DFT results

Compound, Case, Theory, Remark, Initial-state O 1s binding-energy shift (relative to its element's mean in the defect-free film) [eV], Initial-state O 1s binding-energy shift (relative to the same atom without the defect) [eV]
a-InGaZnO4 model prepared by cooling at 270 K/ps, "O atom (bonded to 2 In, 1 Ga and 1 Zn; 2.85 Å from the defect) at an O vacancy (charge 0; the missing O was bonded to 2 In and 2 Zn; nearest metals Zn at 1.5 Å, Zn at 1.9 Å, In at 1.9 Å, In at 2.4 Å and Ga at 3.5 Å)", r²SCAN, not checked against measurements; a learned potential made the glass; with the core hole its sign may differ, 0.22, 0.15